* rhombohedral ZnHgCd₃S₅ (space group R3m, rhombohedral), (112̄0) facet, 8.1 Å slab: DFT (PBEsol) E_vac − E_VBM 5.91 eV
* hexagonal BeNaSb (space group P6₃/mmc, hexagonal), (112̄0) facet, 8.3 Å slab: r2SCAN+D4 E_vac − E_VBM 4.79 eV
* MgCdHg2Te4 (space group R3m), (11-20) surface, 6.9 Å film: hybrid DFT (HSE06) E_vac − E_VBM 5.58 eV
* trigonal BiHgRbBr₆ (space group P312, trigonal), (112̄0) facet, 14.6 Å slab: DFT (r2SCAN) E_vac − E_VBM 7.06 eV
* tetragonal CdTe (space group P4₂/mnm, tetragonal), (001) facet, 11.5 Å slab: HSE12+SOC E_vac − E_VBM 5.69 eV [observed: CdTe (phase not stated): ionisation energy 5.78 eV (p-type, quoted as hole affinity)]
* cubic CrCs₂F₆ (space group Fm3̄m, cubic), (110) facet, 12.6 Å slab: DFT (r2SCAN) E_vac − E_VBM 6.53 eV
* rhombohedral Ga₂SeS (space group R3m, rhombohedral), 2D sheet, 1L: HSE06@PBE (remark: doubtful) E_vac − E_VBM 6.37 eV
* orthorhombic ZrSr₂O₄ (space group Pbam, orthorhombic), (010) facet, 10.2 Å slab: mTASK E_vac − E_VBM 3.97 eV